DFT results

Crystal  Symmetry  System  Method  Remark  Result
C3H15Cl3MnNO3P  P2_1  -  r2SCAN+rVV10 shifted to the HSE06 gap  -  static refractive index n(0) 1.63; high-frequency relative permittivity 2.65; n(589 nm) 1.64; zero-frequency electronic birefringence Δn(0) 0.016; Δn at 589 nm 0.016; νd 58
Sr2Sn3  Immm  -  r²SCAN  -  mean Bader charge on strontium atoms 1.35 e; mean Bader charge on tin atoms -0.90 e
Dy2GeO5  C2/c  -  r²SCAN  -  bulk modulus B0 77 GPa
SmTbO2Br2  P4mm  -  HSE  4f levels left out  computed Eg^dir 5.54 eV
C8H4FN3O3  P-1  -  r2SCAN+rVV10 shifted to the HSE06 gap  -  static refractive index n(0) 1.92; high-frequency relative permittivity 3.68; n(589 nm) 2.03; zero-frequency electronic birefringence Δn(0) 0.696; Δn at 589 nm 0.868; νd 9.4
Ac3Al2MoO9  P-3m1  -  r2SCAN+U  -  separation of the two highest valence bands in the VBM spin channel 0.14 eV
Rb2LaThS4  P2/m  -  r2SCAN+rVV10  -  mean imaginary part of the interband dielectric function from 800 to 2500 nm 1.6
Ag3Ga8Al2  C2/m  -  r²SCAN  -  average atomic basin volume of silver from Bader analysis 18.7 Å³; average atomic basin volume of gallium from Bader analysis 19.4 Å³; average atomic basin volume of aluminum from Bader analysis 12.8 Å³
BaFe(PO4)F2  P2_1/c  -  HSE  -  highest Fe on-site moment magnitude within atom-centered spheres 4.08 μB
Rb2SnSe2S  P-1  119Sn Mössbauer parameters  r2SCAN+rVV10  -  tin isomer shift referenced to SnO2 or CaSnO3 1.42 mm/s; ΔEQ(Sn) 1.19 mm/s; electric field gradient (EFG) Vzz at tin nuclei -12.5 ×10²¹ V/m²; ηQ(Sn) 0.96
layered antiperovskite Na4OI2  -  -  r2SCAN shifted to the HSE06 gap  -  static refractive index n(0) 1.80; high-frequency relative permittivity 3.23; n(589 nm) 1.84; zero-frequency electronic birefringence Δn(0) 0.002; Δn at 589 nm 0.002; νd 23
RbSrCl3  Pnma  -  r2SCAN+rVV10  -  distance between the nearest strontium and chlorine atoms 2.85 Å; distance between the nearest rubidium and chlorine atoms 3.25 Å
SrRhPb  C2/m  -  r²SCAN  -  abs. cross section per particle volume (small sphere in water, 400–700 nm) 23 μm²/μm³; abs. cross section per particle volume (small sphere in water, 700–1350 nm) 5.4 μm²/μm³
C5H8N4O6  P-1  -  r2SCAN+rVV10  -  C24 14.4 GPa; C25 2.0 GPa; C26 -6.5 GPa; C34 14.7 GPa; C35 9.7 GPa; C36 0.6 GPa
Y2Ni7Al12  P-6  -  r²SCAN  -  average atomic basin volume of yttrium from Bader analysis 15.6 Å³; average atomic basin volume of nickel from Bader analysis 24.6 Å³; average atomic basin volume of aluminum from Bader analysis 8.8 Å³
Hf2O  Pnnm  -  r²SCAN  metallic, and in good metals electrons carry most of the heat  electronic thermal conductivity LσT at 300 K (Wiedemann–Franz) 28 W/m-K; B/G 1.54; longitudinal elastic wave velocity (vl) 5.02 km/s; transverse sound velocity 2.96 km/s; mean sound speed 3.28 km/s; Debye temperature (ΘD) 394 K; κph,min 0.99 W/m-K
MgAg6Al  P4/mmm  -  r²SCAN  -  computed bandgap 0.00 eV
Cu2Ga2SeS3  C2  -  r²SCAN  -  average atomic basin volume of copper from Bader analysis 14.1 Å³; average atomic basin volume of gallium from Bader analysis 13.0 Å³; average atomic basin volume of selenium from Bader analysis 27.7 Å³; average atomic basin volume of sulfur from Bader analysis 24.3 Å³
BaPuBr6  R-3  -  r2SCAN+U  -  abs(CQ) for Br 100 MHz; highest NQR transition frequency for Br 50.6 MHz
Ga5P3Se3  Pmm2  -  r²SCAN  -  G 36.9 GPa; E-modulus 91.7 GPa; Poisson coefficient 0.24; theoretical density 4.58 g/cm³; bulk modulus 59.5 GPa; universal anisotropy index A^U 0.87
Tb3InS6  Pnnm  -  r2SCAN shifted to the HSE06 gap  4f levels left out  computed excess of the optical onset over the energy gap 0.62 eV; direct absorption onset at α = 10 μm⁻¹ 3.38 eV; α at 589 nm (direct transitions only) 0.22 per μm; ideal solar cell efficiency η (thickness L = 0.5 μm, direct absorption) 13.2 %
Pt14CuGa  Amm2  -  r²SCAN  -  Pt 5d contribution to N(EF) in states per eV per Pt atom 1.36; Cu 3d contribution to N(EF) in states per eV per Cu atom 0.29; Ga 4s contribution to N(EF) in states per eV per Ga atom 0.094; Ga 4p contribution to N(EF) in states per eV per Ga atom 0.15
CsNaTiF6  Pbcm  -  r2SCAN + spin-orbit coupling  -  VB spin splitting 0.00 meV; α (VB spin splitting) 0.00 eV Å; CB spin splitting 0.00 meV; CB spin-splitting coefficient α 0.00 eV Å
CaCu3Ga5  Cmcm  -  r²SCAN  -  Ca 3d contribution to N(EF) in states per eV per Ca atom 0.32; Cu 3d contribution to N(EF) in states per eV per Cu atom 0.081; Ga 4s contribution to N(EF) in states per eV per Ga atom 0.055; Ga 4p contribution to N(EF) in states per eV per Ga atom 0.27